crystal; space group; functional; result
La₂Y₃Sc; C2/c; DFT (r2SCAN); volume 33.5 Å³ per atom
Ba₂IrCuN; P4/mmm; r2SCAN+rVV10; "absorption of a small sphere in water (400 to 700 nm) 20 μm²/μm³; absorption of a small sphere in water (700 to 1350 nm) 7.3 μm²/μm³"
NiPt₂Au; P4/mmm; DFT (r2SCAN); "magnetisation 0.33 T; spin polarisation at Fermi level -44 %"
BaSrCdSbP; Cmc21; r2SCAN+rVV10; "computed least direct gap 0.74 eV; computed band gap with spin-orbit coupling 0.70 eV"
HfWCr; Imma; DFT (r2SCAN); "states at Fermi level with spin-orbit coupling 0.41 per eV per atom; cohesive energy with spin-orbit coupling 5.72 eV/atom"
Mn2Co2IrPdAl2; P-4m2; DFT (r2SCAN); bulk modulus 180 GPa
YZr₃F₁₅; C2/c; DFT (r2SCAN); "energy above hull 1 meV/atom; cohesive energy 5.95 eV/atom; density 4.28 g/cm³"
Zr₆AgAs₂; P6̄2m; DFT (r2SCAN); bulk modulus 125 GPa